Relaxed structures from a DFT study of Ni on In's site at the P core of the Lomer edge dislocation in InP (F-43m)

They can include metastable forms and reference structures, such as a clean host or a free molecule. Learned potentials proposed many of the starting structures, and made any amorphous part.

The defect in the dipole's cell (In279NiP280, net moment 1 μB), relaxed in r2SCAN:
560
Lattice="20.6708 -20.9767 -2.0937 20.6722 20.9767 2.0832 0 0 16.707" pbc="T T T"
In 20.697 -18.76 -0.006
P 22.857 -17.255 -0.006
P 18.723 -17.21 -0.006
In 21.258 -12.772 -0.007
In 25.395 -12.798 -0.008
In 17.201 -12.655 -0.005
In 13.105 -12.491 -0.027
P 23.344 -11.26 -0.007
P 27.552 -11.34 -0.008
P 19.274 -11.204 -0.005
P 11.018 -11.104 -0.004
P 15.208 -11.127 -0.012
In 8.94 -6.941 0.005
In 13.103 -6.941 0.004
In 17.186 -6.838 -0.004
In 21.203 -6.741 -0.005
In 25.363 -6.724 -0.007
In 29.584 -6.639 -0.007
In 33.8 -6.641 -0.009
P 11.021 -5.573 0.025
P 6.939 -5.433 -0.001
P 15.104 -5.434 -0.003
P 19.12 -5.231 -0.004
P 23.235 -5.223 -0.006
P 27.419 -5.163 -0.009
P 35.974 -5.174 -0.008
P 31.693 -5.052 -0.008
In 9.655 -1.2 0.035
In 12.39 -1.201 0.036
In 1.564 -0.763 0.001
In 5.718 -0.84 0.006
In 16.328 -0.84 0.003
In 20.484 -0.762 -0.005
In 24.7 -0.722 -0.012
In 38.695 -0.732 -0.012
In 29.03 -0.557 -0.033
In 34.4 -0.639 -0.02
In 29.924 2.742 1.949
In 33.449 2.753 2.047
P 20.228 -20.207 2.083
In 23.12 -15.778 2.082
In 18.998 -15.745 2.082
P 25.278 -14.306 2.082
P 21.106 -14.246 2.083
P 17.109 -14.089 2.083
In 19.292 -9.757 2.083
In 23.365 -9.755 2.082
In 27.549 -9.787 2.081
In 11.021 -9.708 2.086
In 15.212 -9.724 2.079
P 8.918 -8.34 2.092
P 13.124 -8.34 2.09
P 17.257 -8.266 2.08
P 21.31 -8.221 2.083
P 25.451 -8.248 2.082
P 29.621 -8.198 2.081
In 11.023 -4.136 2.094
In 7.057 -4.016 2.089
In 14.989 -4.017 2.087
In 18.904 -3.768 2.085
In 23.027 -3.733 2.082
In 36.119 -3.656 2.079
In 27.284 -3.631 2.069
In 31.687 -3.491 2.077
P 9.075 -2.584 2.094
P 12.972 -2.586 2.093
P 5.253 -2.277 2.089
P 16.793 -2.279 2.086
P 20.883 -2.221 2.082
P 25.051 -2.2 2.077
P 38.34 -2.206 2.077
P 29.381 -2.076 2.057
P 34.022 -2.112 2.075
In 8.505 2.023 2.092
In 13.541 2.022 2.091
In 4.209 2.189 2.09
In 17.838 2.189 2.086
In 22.022 2.217 2.082
In 26.121 2.255 2.069
In 37.273 2.25 2.075
P 11.022 3.218 2.087
P 6.459 3.618 2.087
P 15.586 3.617 2.085
P 19.859 3.721 2.083
P 23.993 3.768 2.079
P 27.822 4.075 2.051
P 35.564 4.065 2.073
P 31.683 4.477 2.052
In 8.943 8.023 2.087
In 13.102 8.022 2.086
In 17.322 8.175 2.082
In 21.461 8.201 2.081
In 25.52 8.308 2.071
In 29.586 8.51 2.072
P 11.023 9.615 2.086
P 15.165 9.634 2.084
P 19.373 9.713 2.083
P 23.446 9.766 2.079
P 27.487 9.869 2.081
In 25.528 14.142 2.081
In 17.359 14.243 2.085
In 21.516 14.233 2.084
P 23.594 15.749 2.083
P 19.483 15.751 2.084
P 30.569 1.405 4.122
In 20.698 -18.761 4.171
P 22.857 -17.255 4.171
P 18.724 -17.209 4.172
In 21.26 -12.77 4.172
In 25.396 -12.798 4.171
In 17.204 -12.661 4.173
In 13.123 -12.47 4.173
P 23.346 -11.258 4.172
P 27.552 -11.339 4.17
P 19.275 -11.204 4.172
P 11.019 -11.107 4.174
P 15.225 -11.117 4.173
In 8.947 -6.929 4.174
In 13.098 -6.929 4.173
In 17.184 -6.847 4.172
In 21.205 -6.74 4.171
In 25.367 -6.72 4.167
In 29.584 -6.638 4.168
In 33.801 -6.641 4.167
P 11.022 -5.551 4.174
P 6.934 -5.437 4.174
P 15.11 -5.438 4.173
P 19.12 -5.237 4.171
P 23.237 -5.222 4.17
P 27.423 -5.154 4.162
P 35.972 -5.171 4.168
P 31.694 -5.05 4.166
In 9.653 -1.218 4.174
In 12.392 -1.219 4.173
In 1.563 -0.764 4.176
In 5.721 -0.84 4.175
In 16.326 -0.841 4.172
In 20.484 -0.765 4.17
In 24.699 -0.729 4.167
In 38.693 -0.733 4.165
In 28.986 -0.631 4.162
In 34.404 -0.639 4.162
P 7.936 0.621 4.175
P 14.109 0.62 4.173
P 3.752 0.741 4.176
P 18.293 0.74 4.172
P 22.488 0.769 4.17
P 26.706 0.834 4.167
P 36.683 0.829 4.166
P 32.799 1.385 4.155
In 11.022 4.819 4.174
In 6.653 5.115 4.175
In 15.392 5.113 4.173
In 19.597 5.196 4.171
In 23.719 5.228 4.167
In 27.706 5.486 4.15
In 35.679 5.494 4.163
In 31.683 5.802 4.153
P 8.919 6.453 4.174
P 13.125 6.452 4.173
P 17.437 6.669 4.172
P 21.61 6.728 4.171
P 25.607 6.885 4.166
P 29.588 7.129 4.166
P 33.787 7.122 4.164
In 11.022 11.181 4.174
In 15.168 11.186 4.173
In 19.354 11.215 4.172
In 23.426 11.213 4.167
In 27.493 11.264 4.17
P 17.268 12.722 4.173
P 25.449 12.721 4.169
P 13.095 12.777 4.173
P 21.408 12.752 4.171
In 19.697 17.238 4.172
In 23.814 17.212 4.172
P 21.835 18.758 4.171
P 20.229 -20.207 6.26
In 23.121 -15.779 6.259
In 18.998 -15.745 6.261
P 25.281 -14.31 6.26
P 21.107 -14.248 6.26
P 17.109 -14.09 6.263
In 19.293 -9.756 6.261
In 23.368 -9.751 6.259
In 27.549 -9.785 6.258
In 11.021 -9.707 6.262
In 15.212 -9.724 6.267
P 8.918 -8.34 6.257
P 13.124 -8.34 6.256
P 17.258 -8.265 6.265
P 21.31 -8.219 6.26
P 25.454 -8.242 6.259
P 29.621 -8.195 6.258
In 11.021 -4.136 6.253
In 7.057 -4.016 6.259
In 14.988 -4.017 6.258
In 18.903 -3.768 6.257
In 23.024 -3.734 6.259
In 36.118 -3.655 6.256
In 27.273 -3.647 6.258
In 31.691 -3.5 6.257
P 9.073 -2.584 6.255
P 12.97 -2.586 6.254
P 5.253 -2.277 6.261
P 16.792 -2.279 6.258
P 20.881 -2.222 6.259
P 25.051 -2.201 6.259
P 38.34 -2.205 6.255
P 29.373 -2.099 6.258
P 34.019 -2.107 6.256
In 8.506 2.023 6.257
In 13.541 2.021 6.255
In 4.209 2.189 6.262
In 17.837 2.188 6.258
In 22.019 2.215 6.259
In 26.111 2.249 6.259
In 37.276 2.25 6.255
In 29.915 2.751 6.257
In 33.457 2.752 6.257
P 11.022 3.218 6.261
P 6.459 3.618 6.263
P 15.586 3.617 6.261
P 19.858 3.721 6.26
P 23.99 3.767 6.259
P 27.812 4.073 6.257
P 35.567 4.066 6.256
P 31.687 4.47 6.257
In 8.943 8.024 6.262
In 13.101 8.022 6.261
In 17.32 8.176 6.262
In 21.458 8.202 6.26
In 25.511 8.31 6.258
In 29.583 8.511 6.258
P 11.022 9.616 6.263
P 15.164 9.635 6.262
P 19.371 9.714 6.261
P 23.442 9.77 6.259
P 27.483 9.865 6.258
In 25.526 14.139 6.258
In 17.357 14.244 6.261
In 21.515 14.23 6.259
P 19.482 15.75 6.26
P 23.591 15.746 6.259
In 20.7 -18.761 8.348
P 22.861 -17.256 8.348
P 18.725 -17.211 8.349
In 21.258 -12.771 8.348
In 25.396 -12.797 8.347
In 17.201 -12.654 8.349
P 23.345 -11.258 8.347
P 27.552 -11.34 8.346
P 19.274 -11.204 8.349
In 8.94 -6.941 8.343
In 13.103 -6.94 8.342
In 17.187 -6.837 8.349
In 21.204 -6.739 8.348
In 25.367 -6.719 8.35
In 29.584 -6.637 8.347
In 33.801 -6.641 8.346
P 11.021 -5.572 8.322
P 6.939 -5.432 8.349
P 15.105 -5.434 8.348
P 19.121 -5.23 8.348
P 23.236 -5.221 8.348
P 35.972 -5.17 8.344
P 31.694 -5.05 8.348
In 9.655 -1.2 8.312
In 12.391 -1.201 8.313
In 5.718 -0.84 8.344
In 16.328 -0.841 8.342
In 20.483 -0.765 8.347
In 38.694 -0.733 8.344
P 7.932 0.626 8.348
P 14.113 0.625 8.346
P 18.293 0.741 8.347
P 22.487 0.769 8.348
P 36.683 0.829 8.345
In 11.022 4.824 8.342
In 19.596 5.196 8.349
P 13.125 6.453 8.35
P 21.609 6.727 8.348
P 29.588 7.129 8.349
P 33.787 7.122 8.349
In 19.354 11.217 8.35
In 27.493 11.265 8.346
P 17.267 12.723 8.35
P 25.449 12.721 8.348
P 21.408 12.753 8.349
In 19.696 17.238 8.348
In 23.813 17.211 8.346
P 21.834 18.757 8.347
In 13.105 -12.491 8.373
P 11.018 -11.103 8.351
P 15.208 -11.127 8.357
P 27.422 -5.153 8.354
In 1.563 -0.764 8.351
In 24.698 -0.729 8.35
In 28.986 -0.631 8.353
In 34.404 -0.639 8.351
P 3.752 0.742 8.351
P 26.705 0.834 8.351
P 30.569 1.405 8.392
P 32.799 1.385 8.359
In 6.657 5.11 8.353
In 15.388 5.109 8.351
In 23.718 5.228 8.351
In 27.705 5.486 8.364
In 35.679 5.494 8.35
In 31.683 5.802 8.361
P 8.919 6.454 8.35
P 17.434 6.665 8.351
P 25.606 6.885 8.351
In 11.022 11.183 8.35
In 15.167 11.187 8.35
In 23.426 11.213 8.35
P 13.095 12.779 8.351
P 20.237 -20.207 10.437
In 23.12 -15.78 10.436
In 18.994 -15.745 10.438
P 25.28 -14.309 10.435
P 21.105 -14.249 10.436
P 17.108 -14.084 10.438
In 19.293 -9.756 10.437
In 23.365 -9.754 10.435
In 27.549 -9.787 10.434
In 11.02 -9.705 10.439
In 15.215 -9.712 10.436
P 8.919 -8.333 10.437
P 13.121 -8.333 10.436
P 17.262 -8.259 10.437
P 21.31 -8.219 10.436
P 25.451 -8.247 10.435
P 29.621 -8.197 10.434
In 11.022 -4.199 10.414
In 7.047 -4.022 10.441
In 14.999 -4.022 10.44
In 18.9 -3.766 10.437
In 23.023 -3.733 10.437
In 36.121 -3.656 10.434
In 27.282 -3.63 10.447
In 31.686 -3.491 10.437
P 9.102 -2.608 10.384
P 12.943 -2.61 10.384
P 5.262 -2.269 10.44
P 16.784 -2.27 10.438
P 20.877 -2.218 10.438
P 25.048 -2.2 10.441
P 38.344 -2.205 10.433
P 34.023 -2.112 10.438
In 8.524 2.02 10.428
In 13.522 2.019 10.426
In 4.215 2.191 10.436
In 17.831 2.19 10.432
In 22.019 2.217 10.437
In 26.119 2.255 10.448
In 37.274 2.25 10.436
P 11.022 3.227 10.434
P 6.471 3.61 10.444
P 15.574 3.609 10.442
P 19.855 3.72 10.438
P 23.99 3.767 10.439
P 35.564 4.064 10.44
In 8.944 8.024 10.438
In 13.101 8.022 10.438
In 17.322 8.176 10.439
In 21.46 8.201 10.438
In 25.519 8.309 10.445
In 29.586 8.51 10.442
P 11.023 9.616 10.439
P 15.164 9.634 10.438
P 19.373 9.713 10.438
P 23.446 9.767 10.438
P 27.487 9.869 10.435
In 25.528 14.143 10.435
In 17.357 14.245 10.438
In 21.515 14.234 10.436
P 23.594 15.75 10.435
P 19.482 15.752 10.437
P 29.38 -2.075 10.46
In 33.448 2.753 10.467
P 27.821 4.075 10.463
P 31.683 4.477 10.462
In 29.923 2.742 10.565
In 20.689 -18.758 12.526
P 22.855 -17.257 12.524
P 18.71 -17.212 12.525
In 21.26 -12.772 12.524
In 25.396 -12.797 12.523
In 17.204 -12.654 12.526
In 13.125 -12.464 12.527
P 23.345 -11.259 12.523
P 27.553 -11.34 12.523
P 19.277 -11.203 12.525
P 11.02 -11.1 12.527
P 15.225 -11.109 12.526
In 8.945 -6.94 12.528
In 13.098 -6.94 12.527
In 17.187 -6.84 12.526
In 21.202 -6.741 12.524
In 25.363 -6.724 12.523
In 29.584 -6.638 12.522
In 33.801 -6.641 12.522
P 11.021 -5.557 12.527
P 6.94 -5.434 12.528
P 15.102 -5.435 12.527
P 19.119 -5.23 12.525
P 23.234 -5.223 12.524
P 27.418 -5.163 12.525
P 35.974 -5.174 12.52
P 31.693 -5.052 12.522
In 9.541 -1.367 12.527
In 12.505 -1.368 12.528
In 1.572 -0.764 12.53
In 5.728 -0.837 12.529
In 16.319 -0.837 12.527
In 20.476 -0.762 12.527
In 24.696 -0.722 12.53
In 38.699 -0.731 12.523
In 29.028 -0.556 12.549
In 34.4 -0.638 12.533
P 7.995 0.611 12.528
P 14.051 0.61 12.526
P 3.766 0.748 12.529
P 18.28 0.747 12.525
P 22.481 0.769 12.524
P 26.699 0.829 12.527
P 36.686 0.824 12.521
P 32.781 1.36 12.543
In 11.023 4.824 12.528
In 6.657 5.113 12.529
In 15.39 5.111 12.527
In 19.6 5.194 12.528
In 23.726 5.23 12.533
In 35.679 5.502 12.526
P 8.92 6.455 12.528
P 13.125 6.453 12.527
P 17.437 6.664 12.527
P 21.613 6.726 12.526
P 25.618 6.88 12.534
P 29.587 7.128 12.526
P 33.754 7.092 12.546
In 11.022 11.182 12.527
In 15.167 11.187 12.527
In 19.354 11.217 12.525
In 23.423 11.217 12.523
In 27.494 11.269 12.523
P 17.267 12.723 12.525
P 25.448 12.723 12.523
P 13.095 12.778 12.527
P 21.406 12.756 12.524
In 19.701 17.239 12.526
In 23.818 17.211 12.524
P 21.841 18.759 12.525
In 27.714 5.467 12.592
In 31.654 5.748 12.613
P 30.558 1.508 12.764
P 20.23 -20.207 14.613
In 23.119 -15.78 14.612
In 18.993 -15.745 14.611
P 25.28 -14.31 14.61
P 21.104 -14.249 14.612
P 17.108 -14.084 14.614
In 19.293 -9.757 14.614
In 23.365 -9.754 14.612
In 27.549 -9.786 14.611
In 11.02 -9.705 14.615
In 15.215 -9.712 14.616
P 8.919 -8.333 14.619
P 13.121 -8.334 14.617
P 17.262 -8.259 14.615
P 21.31 -8.219 14.613
P 25.451 -8.248 14.612
P 29.621 -8.197 14.611
In 11.022 -4.2 14.641
In 7.046 -4.022 14.615
In 14.998 -4.022 14.613
In 18.899 -3.767 14.615
In 23.021 -3.735 14.613
In 36.122 -3.661 14.61
In 27.278 -3.639 14.611
In 31.674 -3.495 14.611
P 5.261 -2.269 14.617
P 16.783 -2.271 14.615
P 20.875 -2.22 14.614
P 25.046 -2.205 14.612
P 38.344 -2.208 14.609
P 29.368 -2.095 14.611
P 34.021 -2.126 14.61
In 8.524 2.021 14.628
In 13.528 2.02 14.627
In 4.212 2.192 14.623
In 17.848 2.193 14.619
In 22.062 2.224 14.614
In 26.236 2.302 14.612
In 37.247 2.258 14.609
Ni 29.898 2.686 14.613
In 33.412 2.77 14.611
P 11.024 3.227 14.621
P 6.47 3.61 14.613
P 15.583 3.608 14.611
P 19.879 3.717 14.613
P 24.048 3.767 14.613
P 28.074 3.988 14.609
P 35.536 4.075 14.61
P 31.456 4.276 14.611
In 8.944 8.024 14.617
In 13.1 8.022 14.616
In 17.321 8.176 14.614
In 21.458 8.202 14.613
In 25.507 8.319 14.612
In 29.582 8.516 14.611
P 11.023 9.616 14.616
P 15.163 9.634 14.615
P 19.371 9.714 14.614
P 23.437 9.775 14.612
P 27.482 9.874 14.611
In 25.526 14.14 14.612
In 17.359 14.243 14.614
In 21.516 14.233 14.613
P 19.484 15.752 14.613
P 23.595 15.75 14.612
P 9.102 -2.608 14.67
P 12.941 -2.609 14.671
P 30.561 1.505 16.459
In 27.715 5.466 16.628
In 31.654 5.749 16.608
P 7.932 0.626 16.709
P 14.113 0.625 16.707
P 3.753 0.743 16.707
P 18.294 0.742 16.704
P 22.488 0.769 16.702
P 26.703 0.829 16.697
P 36.684 0.825 16.696
P 32.783 1.361 16.679
In 11.023 4.824 16.712
In 6.657 5.11 16.704
In 15.391 5.108 16.701
In 19.601 5.194 16.699
In 23.727 5.231 16.692
In 35.679 5.502 16.694
P 8.919 6.454 16.705
P 13.126 6.453 16.704
P 17.437 6.664 16.7
P 21.614 6.726 16.7
P 25.619 6.88 16.689
P 29.587 7.128 16.695
P 33.755 7.092 16.673
In 11.022 11.182 16.705
In 15.167 11.187 16.703
In 19.354 11.216 16.702
In 23.423 11.217 16.701
In 27.494 11.269 16.7
P 17.268 12.723 16.703
P 25.448 12.723 16.701
P 13.095 12.777 16.704
P 21.406 12.756 16.702
In 19.701 17.238 16.702
In 23.818 17.211 16.702
P 21.841 18.759 16.702
